Formula; Symmetry; Case; Method; Remark; E_f [eV]
calcium lanthanum tantalum oxide (Ca2LaTaO6); R-3, #148; La_Ca^{0} center, 30-atom cell, from the pure elements; PBEsol; -; 0.63
C15 ScIr2; Fd-3m; neutral Ir vacancy, 24-atom cell, Ir-rich; r2SCAN; -; 2.06
V-Ni-Zn compound VNi2Zn; P4/mmm, #123; O_i^{0} center, 32-atom cell, from the pure elements; HSE06; doubtful: it includes the strain energy of another functional's geometry; 0.16
In3GaSb4; I-42m; neutral In vacancy (site 2 of 2), 40-atom cell, from the pure elements; vdW-DF3-opt2; doubtful: it includes the strain energy of another functional's geometry; 1.93
Ge11Si; P-4m2, #115; V_Ge^{0} center (site 5 of 6), 48-atom cell, Ge-rich; LDA; doubtful: it includes the strain energy of another functional's geometry; 2.50
lanthanum silver aluminum germanide (La3AgAl3Ge2); P31m, #157; V_Ge^{0} center, 27-atom cell, from the pure elements; MACE-MPA-0 (machine-learned potential); -; 1.79
cesium zinc arsenide (CsZn4As3); P4/mmm, #123; V_As^{0} center (8-fold site), 32-atom cell, from the pure elements; r2SCAN; -; 1.89
ordered GaAs0.25Sb0.75; P-4m2, #115; As_i^{0} center, 32-atom cell, from the pure elements; r2SCAN; -; 2.86
ordered ZnS0.5Te0.5; R3m, #160; V_Zn^{0} center (next to 3 S and 1 Te), 32-atom cell, from the pure elements; PBEsol; doubtful; 2.17
magnesium nickel silicide (MgNiSi); I4/mmm, #139; Si_Mg^{0} center, 30-atom cell, from the pure elements; SevenNet-l3i5 (machine-learned potential); -; 0.42
In2SiO5; P-1, #2; V_Si^{0} center (site 1 of 2), 32-atom cell, from the pure elements; r2SCAN; -; 15.04
hafnium iron germanide (Hf6FeGe2); P31m, #157; N_i^{0} center, 27-atom cell, from the pure elements; PBEsol; -; -2.60
ordered TiPtGe0.4Si0.6; Imm2, #44; Ge_Si^{0} center (site 2 of 2), 30-atom cell, from the pure elements; HSE06; doubtful: it includes the strain energy of another functional's geometry; 0.21
GaAlPSb; P3m1; neutral Ga-on-P antisite (site 1 of 3), 48-atom cell, from the pure elements; HSE06; doubtful: it includes the strain energy of another functional's geometry; 2.41
manganese iron silicide (Mn3FeSi4); R3, #146; Fe_Si^{0} center (next to 1 Fe, 6 Mn and 6 Si), 32-atom cell, from the pure elements; rSCAN; doubtful: it includes the strain energy of another functional's geometry; 1.34
Sc-Zn compound ScZn2; P-62m, #189; V_Sc^{0} center, 27-atom cell, Sc-rich; r2SCAN; -; 2.71
ordered In0.375Ga0.625P0.875As0.125; Pmm2, #25; V_In^{0} center (site 1 of 3), 32-atom cell, from the pure elements; MACE-MPA-0+D3(BJ) (machine-learned potential); -; 3.16
Mg-Y-Ni compound MgYNi4; F-43m, #216; Ni_Y^{0} center, 24-atom cell, from the pure elements; PET-OMat-S (machine-learned potential); -; 2.56
ordered Ge0.5Si0.5O2; Pc, #7; V_O^{0} center (site 4 of 4), 24-atom cell, from the pure elements; PBEsol+D3(BJ); doubtful: it includes the strain energy of another functional's geometry; 2.93
ordered Mg0.25Zn0.75Pd; P4/mmm, #123; V_Mg^{0} center, 32-atom cell, from the pure elements; r2SCAN; -; 2.05
calcium lanthanum selenide (CaLa3Se4); Cmmm, #65; Se_i^{0} center, 32-atom cell, from the pure elements; LDA; doubtful: it includes the strain energy of another functional's geometry; 0.11
HfTi2SiO8; P2/m, #10; V_O^{0} center (next to 2 Hf and 1 Ti), 48-atom cell, from the pure elements; HSE06; doubtful: it includes the strain energy of another functional's geometry; 6.14
HfTa5C6; P-3m1; neutral C vacancy (site 2 of 3), 48-atom cell, from the pure elements; HSE06; doubtful: it includes the strain energy of another functional's geometry; 0.47
Tl2Cr2PbO8; R-3m; neutral O vacancy (site 1 of 2), 26-atom cell, from the pure elements; HSE06; doubtful: it includes the strain energy of another functional's geometry; 3.05